Calculated properties

LDA gives a (001) surface slab of cobalt metal (Co) (ca. 10 Å thick, outermost cobalt exchanged for platinum) (remark: doubtful) a magnetic moment of 1.23 μB/atom. PBE+D2 gives nickel thiogallate (NiGa2S4) in P-3m1 (remark: not the ground state) a magnetic moment of 0.29 μB/atom. GGA-PBEsol gives NbTiO4 in I-4m2 a magnetic moment of 0.10 μB/atom. WC gives Sb2ScFeO6 in R3m (remark: not the ground state) a magnetic moment of 0.50 μB/atom. AM05 predicts that the (110) surface of MoNiSi in F-43m (9.9 Å film) has a magnetic moment of 0.23 μB/atom. GGA-PBE predicts that a (100)-oriented surface of CoSbO4 in I-4m2 (3.9 Å slab) (remark: doubtful) has a magnetic moment of 0.33 μB/atom. GGA-PBEsol predicts that a (11-20)-oriented surface of HgMnTe2 in R3m (6.8 Å slab) (remark: not the ground state) has a magnetic moment of 1.24 μB/atom. rSCAN predicts that Fe3Co3LiSi3Ge in R3m has a magnetic moment of 0.63 μB/atom. GGA-PBEsol predicts that a (010) surface slab of FeCo (t_film ≈ 10 Å, surface ∥ parent {110}_cubic, outermost Fe → Cu) has a magnetic moment of 1.65 μB/atom. GGA-PBE predicts that a (100)-oriented surface of PdCoFe in I4mm (7.2 Å slab) has a magnetic moment of 1.74 μB/atom. LDA (VWN) gives VAlSe4 in P2/m a magnetic moment of 0.00 μB/atom. r²SCAN predicts that MnP-type chromium monoarsenide has a magnetic moment of 1.42 μB/atom. Experimentally, CrAs (zincblende, F-43m) has a saturation moment per atom of 1.5 μB (film, 300 K, epitaxial on GaAs(001), field in plane, SQUID magnetometry). GGA-PBE predicts that a (101)-oriented surface of dicobalt boride (Co2B) in I4/mcm (4.8 Å slab) has a magnetic moment of 0.70 μB/atom. RPBE gives a (11-20)-oriented surface of CuCo in P-6m2 (7.4 Å slab) a magnetic moment of 0.82 μB/atom. LDA gives a (110)-oriented surface of MnCrTe2 in P4/mmm (5.7 Å slab) a magnetic moment of 2.15 μB/atom. GGA-PBE predicts that a (110)-oriented surface of EuMg in Pm-3m (11.3 Å slab) has a magnetic moment of 3.64 μB/atom. GGA-PBE predicts that Co2BaAs2O8 in R-3 has a magnetic moment of 0.46 μB/atom. GGA-PBE gives a (100)-oriented surface of NbVO4 in I-4m2 (7.7 Å slab) a magnetic moment of 0.33 μB/atom. GGA-PBE predicts that a (100)-oriented surface of GaCoAgO3 in Pmn2_1 (4.0 Å slab) has a magnetic moment of 0.52 μB/atom. LDA gives the (001) surface of MnMoO4 in P2/c (7.1 Å film) (remark: not the ground state) a magnetic moment of 0.54 μB/atom. GGA-PBE predicts that a (111)-oriented surface of Cu3Au-type Ni3Mn (4.1 Å slab) has a magnetic moment of 1.42 μB/atom. PW91 gives the (11-20) surface of Fe2Ni2AsP in R-3m (7.4 Å film) a magnetic moment of 0.48 μB/atom. GGA-PBE predicts that a (11-20)-oriented surface of Mn2STe in R3m (4.2 Å slab) has a magnetic moment of 2.49 μB/atom. LDA predicts that a (111)-oriented surface of FeCo3 in Pm-3m (6.0 Å slab) has a magnetic moment of 1.87 μB/atom.